Computed values

Calculations on stannite Cu2HgSnSe4 [I-42m] with r2SCAN+rVV10 yield a proportion of the equilibrium crystal habit covered by {001} faces of 21 %.
With DFT (r2SCAN), we obtain for Zr3GeO8 [#121] a proportion of the equilibrium crystal habit covered by {001} faces of 15.5 %.
With DFT (PBEsol), we obtain for BiInO2 [P63/mmc] (face: (0 0 1)) a proportion of the equilibrium crystal habit covered by {001} faces of 0.8 %.
With r2SCAN+rVV10, we obtain for Ga2BiAs [I-42d] a proportion of the equilibrium crystal habit covered by {001} faces of 0.3 %.
Calculations on ZnCd2MgSe4 [#82] with r2SCAN+rVV10 yield a proportion of the equilibrium crystal habit covered by {001} faces of 0.0 %.
Calculations on Ga2GeTe [#122] with r2SCAN+rVV10 yield a proportion of the equilibrium crystal habit covered by {001} faces of 0.0 %.
With DFT (r2SCAN), we obtain for anti-Ruddlesden-Popper Bi2Ba4O a proportion of the equilibrium crystal habit covered by {001} faces of 37.2 %.
With DFT (r2SCAN), we obtain for Ba3Rh2Zn7 [I4/mmm] a proportion of the equilibrium crystal habit covered by {001} faces of 44.6 %.
With DFT (r2SCAN), we obtain for Cu2SeCl [I-42d] (remark: with most of the surface rearranged) a proportion of the equilibrium crystal habit covered by {001} faces of 0.0 %.
Calculations on GaCd2AgSe4 [#121] with r2SCAN+rVV10 yield a proportion of the equilibrium crystal habit covered by {001} faces of 3.8 %.
Calculations on antiperovskite SnCa3O [#221] with DFT (r2SCAN) (remark: with most of the surface rearranged) yield a proportion of the equilibrium crystal habit covered by {001} faces of 5 %.